Relaxed structures from a DFT study of Ga on Si's site at the perfect screw dislocation in SiC (F-43m)

They can include metastable forms and reference structures, such as a clean host or a free molecule. Learned potentials proposed many of the starting structures, and made any amorphous part.

The defect in the dipole's cell (C288GaSi287, charge +1), relaxed in r2SCAN:
576
Lattice="16.3671 -15.1168 1.5399 15.8743 15.1168 -1.5401 0 0 12.3218" pbc="T T T"
Si 23.154 7.877 -0.75
C 10.64 7.191 -0.575
C 21.359 7.28 -0.593
Si 10.641 5.306 -0.521
Si 12.421 7.832 -0.469
Si 19.551 10.428 -0.463
C 14.235 4.707 -0.381
C 19.576 4.767 -0.435
Si 16.005 5.36 -0.375
C 16 7.244 -0.412
Si 17.776 7.896 -0.441
C 12.419 9.716 -0.445
C 17.771 9.781 -0.402
Si 14.193 10.368 -0.372
Si 14.258 2.822 -0.268
C 14.174 12.253 -0.265
Si 15.937 12.912 -0.23
Si 17.852 0.341 -0.029
Si 31.331 0.306 0.007
C 15.879 14.797 -0.038
C 10.925 -0.393 0.052
Si 4.424 0.368 0.067
C 19.766 -2.808 0.322
Si 10.878 -2.28 0.299
C 4.374 2.248 0.298
Si 27.686 2.811 0.345
Si 21.54 -2.164 0.385
C 9.129 -2.99 0.524
C 25.905 2.256 0.482
Si 6.147 2.866 0.505
Si 9.096 -4.816 0.601
C 6.142 4.752 0.584
C 23.402 -5.348 0.67
Si 24.069 5.359 0.695
C 24.064 7.24 0.738
C 7.285 -5.36 0.84
Si 7.937 5.335 0.817
C 7.943 7.224 0.772
Si 25.2 -4.767 0.917
C 22.258 4.794 0.919
Si 9.741 7.814 0.929
C 25.197 -2.871 1.003
Si 22.238 2.948 0.994
Si 20.46 7.915 0.985
C 20.461 9.801 1.032
Si 5.424 -2.135 1.142
C 8.273 -0.462 1.122
C 9.805 2.143 1.077
C 11.552 4.681 1.065
Si 13.328 5.326 1.132
Si 18.676 5.394 1.113
C 13.322 7.211 1.09
C 18.678 7.275 1.084
Si 15.098 7.862 1.128
Si 11.529 10.331 1.09
C 3.653 -2.799 1.197
Si 26.978 -2.243 1.223
C 20.483 2.265 1.225
Si 11.574 2.794 1.179
C 16.906 4.739 1.176
C 15.092 9.747 1.161
Si 16.866 10.4 1.164
C 15.162 2.194 1.312
Si 16.92 2.855 1.288
C 16.841 12.285 1.276
Si 1.753 0.339 1.543
Si 9.948 0.266 1.465
Si 15.221 0.309 1.522
Si 20.462 0.382 1.483
C 13.474 -0.351 1.565
C 26.964 -0.4 1.574
C 5.322 -0.257 1.574
C 18.746 -0.29 1.561
Si 28.69 0.276 1.566
C 15.407 -12.923 1.746
Si 17.174 -12.269 1.77
C 17.083 -2.833 1.776
Si 13.518 -2.236 1.753
Si 18.844 -2.18 1.796
C 28.614 2.169 1.815
Si 3.475 2.874 1.84
C 17.154 -10.38 1.879
Si 13.582 -9.783 1.918
Si 18.93 -9.737 1.941
Si 15.348 -7.255 1.921
C 15.337 -5.367 1.886
Si 17.11 -4.722 1.886
C 11.756 -2.887 1.856
C 11.807 -10.414 1.985
C 13.572 -7.896 1.956
C 18.925 -7.847 1.969
C 20.706 -5.318 2.02
Si 11.765 -4.771 1.96
Si 8.182 -2.248 2.011
Si 9.987 -7.28 2.121
Si 20.708 -7.213 2.066
C 9.986 -5.404 2.122
Si 22.499 -4.704 2.146
C 22.508 -2.788 2.054
Si 7 0.443 2.106
C 7.054 2.307 2.098
Si 25.02 2.838 2.086
C 24.974 4.72 2.177
Si 23.157 7.888 2.332
Si 6.378 -4.691 2.443
C 8.858 4.693 2.43
C 26.116 -5.43 2.467
C 6.388 -2.792 2.538
C 23.185 2.298 2.458
Si 8.858 2.802 2.496
Si 21.356 5.41 2.496
C 10.641 7.191 2.512
C 21.362 7.284 2.491
Si 24.322 -2.275 2.555
Si 23.098 0.454 2.599
C 19.578 4.772 2.646
Si 10.645 5.307 2.563
Si 12.424 7.828 2.615
Si 17.774 7.895 2.64
C 12.422 9.709 2.641
Si 19.548 10.423 2.618
C 27.896 -2.91 2.737
C 14.229 4.702 2.7
Si 16.002 5.358 2.706
C 15.997 7.242 2.669
C 17.769 9.778 2.679
Si 14.195 10.365 2.712
Si 2.732 -2.174 2.802
Si 29.655 -2.239 2.839
C 12.479 2.16 2.785
Si 14.249 2.816 2.814
Si 19.578 2.896 2.755
C 14.18 12.25 2.822
C 17.826 2.23 2.852
Si 15.942 12.912 2.855
C 29.632 -0.352 3.045
C 10.733 -0.376 3.138
C 2.635 -0.292 3.05
C 16.131 -0.32 3.095
C 21.442 -0.254 3.062
Si 12.532 0.279 3.052
Si 17.868 0.346 3.06
Si 26.125 0.267 3.128
Si 31.368 0.308 3.083
Si 4.369 0.359 3.138
C 15.891 14.797 3.054
C 18.076 -12.891 3.288
Si 14.509 -12.298 3.323
C 14.422 -2.864 3.31
Si 16.182 -2.208 3.282
C 14.483 -10.407 3.433
Si 16.258 -9.761 3.429
Si 14.44 -4.75 3.418
C 19.772 -2.8 3.399
Si 10.835 -2.251 3.38
C 24.431 -0.467 3.439
C 4.373 2.25 3.378
Si 27.715 2.801 3.414
C 19.828 -10.358 3.489
C 16.247 -7.872 3.462
Si 12.674 -7.279 3.514
Si 18.025 -7.229 3.493
C 12.668 -5.396 3.486
C 18.017 -5.337 3.453
Si 19.796 -4.7 3.515
Si 21.545 -2.162 3.465
C 25.934 2.152 3.519
Si 10.901 -9.793 3.57
Si 21.607 -9.73 3.629
C 10.891 -7.915 3.618
C 21.607 -7.847 3.639
C 9.047 -2.818 3.601
Si 6.136 2.921 3.595
C 23.408 -5.366 3.746
Si 9.066 -4.739 3.679
C 6.138 4.781 3.672
Si 23.401 -7.255 3.796
Si 24.068 5.359 3.77
C 24.061 7.239 3.818
C 7.28 -5.341 3.922
Si 7.94 5.34 3.899
C 7.944 7.226 3.854
Si 25.226 -4.834 3.977
C 25.259 -3 4.041
C 22.267 4.763 3.994
Si 9.742 7.814 4.02
Si 22.249 2.898 4.059
Si 20.456 7.911 4.067
C 20.453 9.792 4.115
Si 5.425 -2.156 4.221
C 9.785 2.115 4.18
C 11.545 4.672 4.15
Si 13.325 5.32 4.215
Si 18.674 5.393 4.193
C 13.321 7.205 4.174
C 18.674 7.273 4.164
Si 15.098 7.86 4.21
C 15.093 9.745 4.244
Si 11.527 10.326 4.173
Si 16.867 10.4 4.246
C 3.652 -2.809 4.277
Si 27.019 -2.289 4.28
C 20.49 2.263 4.3
Si 11.563 2.78 4.269
C 16.904 4.739 4.256
C 15.16 2.194 4.389
Si 16.918 2.856 4.366
C 16.845 12.286 4.359
Si 20.525 0.396 4.544
C 13.473 -0.353 4.612
C 27.061 -0.396 4.552
C 5.262 -0.291 4.632
C 18.795 -0.288 4.644
Si 1.764 0.34 4.638
Si 15.218 0.308 4.584
Si 28.764 0.274 4.626
Si 6.981 0.417 4.623
Si 9.9 0.241 4.724
C 15.419 -12.921 4.826
Si 13.514 -2.239 4.821
Si 17.182 -12.267 4.851
C 11.752 -2.893 4.913
C 17.092 -2.829 4.859
Si 18.858 -2.18 4.88
C 28.627 2.161 4.892
Si 3.477 2.874 4.925
C 17.157 -10.38 4.959
Si 13.584 -9.786 4.999
Si 18.932 -9.738 5.022
C 13.571 -7.899 5.039
C 18.924 -7.85 5.049
Si 15.349 -7.255 5.003
C 15.339 -5.366 4.969
Si 11.763 -4.775 5.028
Si 17.113 -4.72 4.968
C 11.803 -10.427 5.067
Si 20.706 -7.222 5.145
C 20.7 -5.331 5.097
C 22.49 -2.828 5.115
C 24.41 -0.498 5.11
Si 9.985 -7.281 5.184
C 9.983 -5.405 5.172
Si 22.489 -4.728 5.219
C 7.043 2.239 5.156
Si 24.999 2.81 5.154
C 24.971 4.696 5.241
Si 8.175 -2.3 5.269
Si 23.153 7.876 5.413
Si 6.367 -4.706 5.532
Si 24.31 -2.338 5.457
C 8.848 4.689 5.51
C 26.114 -5.43 5.562
C 6.368 -2.82 5.641
C 8.265 -0.471 5.61
C 23.169 2.251 5.555
Si 8.838 2.795 5.575
Si 10.64 5.304 5.646
Si 21.354 5.398 5.571
C 10.639 7.188 5.596
C 21.36 7.272 5.567
C 19.576 4.764 5.723
Si 12.422 7.826 5.697
Si 17.775 7.896 5.721
C 12.42 9.707 5.722
Si 19.55 10.428 5.699
C 27.891 -2.91 5.821
Si 23.074 0.454 5.844
Si 19.573 2.889 5.835
C 14.233 4.707 5.782
Si 16.004 5.361 5.787
C 15.999 7.244 5.751
C 17.77 9.781 5.762
Si 14.193 10.363 5.794
Si 2.737 -2.169 5.885
Si 29.654 -2.244 5.924
C 12.497 2.163 5.867
C 17.821 2.226 5.927
Si 14.257 2.823 5.893
C 14.177 12.247 5.904
Si 15.939 12.909 5.937
Si 26.068 0.239 6.029
C 29.628 -0.359 6.131
C 2.668 -0.286 6.141
Si 12.615 0.279 6.129
Si 17.866 0.343 6.134
C 15.887 14.794 6.133
C 10.923 -0.393 6.213
C 16.117 -0.32 6.167
C 21.449 -0.281 6.206
Si 31.365 0.305 6.171
Si 4.427 0.369 6.229
C 18.079 -12.89 6.372
Si 14.519 -12.296 6.404
C 14.413 -2.861 6.388
Si 16.176 -2.208 6.36
C 14.484 -10.409 6.513
Si 16.259 -9.761 6.509
C 16.247 -7.874 6.543
C 18.017 -5.34 6.533
Si 14.435 -4.749 6.498
C 19.781 -2.806 6.48
Si 10.877 -2.28 6.46
C 4.375 2.249 6.46
Si 27.698 2.779 6.486
C 19.829 -10.357 6.572
Si 10.895 -9.799 6.648
Si 12.668 -7.28 6.594
Si 18.025 -7.231 6.573
C 12.658 -5.393 6.566
Si 19.796 -4.706 6.595
Si 21.563 -2.193 6.557
C 25.901 2.112 6.572
Si 21.606 -9.724 6.72
C 10.881 -7.911 6.697
C 21.606 -7.842 6.724
C 9.128 -2.99 6.686
Si 6.147 2.867 6.666
C 6.143 4.754 6.746
C 23.4 -5.357 6.826
Si 9.095 -4.816 6.763
Si 23.401 -7.25 6.879
Si 24.065 5.346 6.851
C 7.94 7.228 6.934
C 24.062 7.229 6.897
C 7.283 -5.361 7.002
Si 25.199 -4.778 7.045
Si 7.937 5.337 6.979
C 25.193 -2.887 7.081
Si 22.23 2.914 7.149
C 22.259 4.768 7.072
Si 9.733 7.83 7.092
Si 20.46 7.91 7.145
C 9.804 2.144 7.239
C 11.551 4.683 7.23
C 18.677 7.273 7.244
C 20.461 9.797 7.192
Si 11.518 10.337 7.245
Si 26.98 -2.269 7.344
Si 5.423 -2.135 7.305
C 8.272 -0.462 7.284
Si 11.573 2.795 7.342
C 16.905 4.737 7.336
Si 13.328 5.327 7.296
Si 18.675 5.391 7.273
C 13.321 7.212 7.256
Si 15.098 7.862 7.292
C 15.09 9.746 7.326
Si 16.864 10.399 7.328
C 3.652 -2.799 7.361
C 20.476 2.254 7.378
Si 16.918 2.853 7.447
C 16.839 12.283 7.442
C 15.16 2.193 7.471
C 26.935 -0.389 7.556
Si 9.947 0.266 7.626
Si 20.481 0.382 7.648
C 13.473 -0.352 7.723
C 5.321 -0.256 7.738
C 18.763 -0.294 7.714
Si 1.757 0.338 7.71
Si 15.22 0.307 7.679
Si 28.697 0.269 7.682
C 15.417 -12.924 7.909
Si 17.181 -12.268 7.933
C 17.087 -2.834 7.936
Si 13.517 -2.238 7.913
C 17.155 -10.381 8.041
C 15.336 -5.371 8.047
Si 17.11 -4.725 8.047
C 11.755 -2.89 8.016
Si 18.851 -2.185 7.957
C 28.604 2.154 7.969
Si 3.475 2.874 8.003
C 11.791 -10.444 8.142
Si 13.577 -9.796 8.078
Si 18.93 -9.738 8.103
C 13.565 -7.907 8.117
C 18.923 -7.85 8.13
Si 15.345 -7.26 8.082
Si 11.764 -4.774 8.121
Si 20.705 -7.218 8.227
C 20.699 -5.328 8.18
C 22.487 -2.817 8.204
Si 8.181 -2.248 8.172
Si 9.984 -7.286 8.282
C 9.984 -5.409 8.283
Si 22.489 -4.72 8.305
Si 6.999 0.445 8.269
C 7.054 2.308 8.259
Si 24.984 2.795 8.251
C 24.969 4.686 8.319
Si 23.155 7.883 8.49
C 26.097 -5.4 8.628
Si 6.377 -4.692 8.604
Si 24.29 -2.285 8.586
C 23.145 2.291 8.64
C 8.858 4.697 8.592
C 21.362 7.276 8.648
C 6.387 -2.793 8.7
Si 8.858 2.804 8.658
Si 10.643 5.316 8.724
Si 21.355 5.399 8.655
C 10.636 7.207 8.673
C 24.417 -0.475 8.781
C 19.577 4.765 8.804
C 15.998 7.241 8.831
Si 12.419 7.838 8.777
Si 17.774 7.893 8.801
C 12.41 9.723 8.803
C 17.769 9.776 8.84
Si 19.549 10.421 8.778
C 27.871 -2.906 8.881
Si 23.014 0.493 8.895
C 12.48 2.159 8.946
Si 19.573 2.889 8.918
C 14.23 4.702 8.862
Si 16.003 5.357 8.867
Si 14.187 10.37 8.873
Si 2.729 -2.175 8.966
Si 29.636 -2.24 8.997
C 17.821 2.225 9.008
Si 14.25 2.815 8.974
C 14.163 12.254 8.983
Si 15.929 12.911 9.017
C 29.597 -0.356 9.19
C 2.633 -0.293 9.217
C 16.124 -0.324 9.246
Si 12.532 0.278 9.211
Si 17.861 0.34 9.214
Si 26.061 0.253 9.166
Si 31.346 0.304 9.242
C 15.869 14.796 9.215
C 10.732 -0.376 9.298
C 21.4 -0.268 9.251
Si 4.367 0.359 9.302
Si 16.179 -2.211 9.44
C 18.077 -12.892 9.452
Si 14.504 -12.304 9.484
C 14.42 -2.868 9.469
Si 10.834 -2.252 9.54
C 4.372 2.25 9.541
C 14.476 -10.414 9.594
Si 16.254 -9.765 9.59
C 16.243 -7.876 9.623
C 12.665 -5.403 9.646
C 18.013 -5.341 9.614
Si 14.437 -4.754 9.579
C 19.771 -2.805 9.562
Si 21.549 -2.174 9.633
Si 27.688 2.785 9.576
C 19.828 -10.359 9.651
Si 10.892 -9.812 9.729
Si 12.668 -7.288 9.675
Si 18.022 -7.233 9.654
Si 19.792 -4.704 9.677
C 25.905 2.127 9.671
Si 21.607 -9.729 9.791
C 10.886 -7.929 9.776
C 21.606 -7.846 9.801
Si 9.065 -4.742 9.839
C 9.047 -2.82 9.761
Si 6.136 2.922 9.757
C 6.139 4.783 9.833
C 23.397 -5.359 9.909
Si 24.061 5.351 9.931
Si 23.398 -7.249 9.959
C 7.942 7.234 10.015
C 24.06 7.234 9.972
C 7.279 -5.345 10.081
Si 25.197 -4.78 10.138
Si 7.94 5.345 10.06
C 25.197 -2.91 10.188
Si 22.231 2.907 10.249
C 22.258 4.768 10.162
Si 9.734 7.837 10.178
Si 20.457 7.909 10.225
C 9.786 2.116 10.341
C 11.546 4.673 10.308
C 13.32 7.21 10.332
C 18.676 7.271 10.324
C 20.454 9.791 10.274
Si 11.513 10.353 10.336
C 3.652 -2.81 10.438
Si 26.979 -2.27 10.421
Si 5.425 -2.157 10.382
Si 11.564 2.78 10.429
C 16.905 4.736 10.416
Si 13.326 5.323 10.375
Si 18.675 5.39 10.354
Si 15.098 7.862 10.369
C 15.091 9.747 10.402
Si 16.866 10.401 10.405
C 15.161 2.192 10.549
C 20.473 2.257 10.464
Si 16.919 2.853 10.527
C 16.842 12.286 10.516
C 26.984 -0.426 10.59
Si 15.216 0.305 10.741
Si 20.479 0.381 10.727
C 13.472 -0.356 10.771
C 5.262 -0.292 10.794
C 18.753 -0.292 10.792
Si 1.75 0.338 10.8
Si 28.682 0.267 10.768
Si 6.981 0.417 10.784
Si 9.902 0.241 10.884
C 15.406 -12.926 10.988
Si 17.174 -12.271 11.012
C 17.083 -2.834 11.019
Si 13.513 -2.241 10.981
Si 18.846 -2.181 11.037
C 17.153 -10.383 11.12
C 15.335 -5.371 11.13
Si 17.109 -4.724 11.129
C 11.751 -2.895 11.073
C 28.596 2.159 11.056
Si 3.473 2.873 11.086
C 11.791 -10.439 11.227
Si 13.574 -9.794 11.161
Si 18.928 -9.74 11.183
C 13.565 -7.906 11.2
C 18.921 -7.853 11.21
Si 15.344 -7.26 11.164
Si 11.762 -4.777 11.188
Si 9.983 -7.286 11.344
Si 20.703 -7.222 11.307
C 9.982 -5.408 11.331
C 20.695 -5.333 11.261
C 22.473 -2.826 11.283
C 7.043 2.239 11.317
Si 22.48 -4.72 11.384
Si 8.176 -2.3 11.429
Si 24.984 2.81 11.357
C 24.963 4.707 11.398
C 26.096 -5.391 11.723
Si 6.368 -4.707 11.692
Si 24.276 -2.313 11.691
C 23.15 2.271 11.74
Si 8.838 2.796 11.735
C 8.849 4.689 11.669
Si 21.353 5.409 11.735
C 6.369 -2.821 11.801
C 8.266 -0.471 11.77
C 27.86 -2.881 11.985
Si 2.735 -2.17 12.044
C 24.344 -0.53 11.999
C 12.499 2.162 12.027
Si 19.573 2.891 12
Si 29.628 -2.234 12.084
C 17.82 2.226 12.091
Si 22.99 0.497 12.249
C 29.572 -0.351 12.289
C 2.663 -0.287 12.299
C 16.107 -0.321 12.329
C 21.335 -0.274 12.32
Si 12.617 0.278 12.289
Ga 26.07 0.288 12.284
C 18.073 -12.892 12.533
C 14.41 -2.862 12.549
Si 16.172 -2.209 12.52
Si 14.496 -12.303 12.566
C 14.478 -10.413 12.674
C 19.827 -10.358 12.732
Si 16.254 -9.765 12.669
C 16.245 -7.876 12.704
Si 18.023 -7.232 12.734
C 12.657 -5.393 12.727
C 18.014 -5.342 12.695
Si 14.433 -4.749 12.659
Si 10.891 -9.798 12.813
Si 12.667 -7.279 12.756
Si 19.792 -4.703 12.757
Si 21.606 -9.723 12.881
C 10.88 -7.908 12.857
C 21.607 -7.84 12.885
Si 23.401 -7.244 13.042
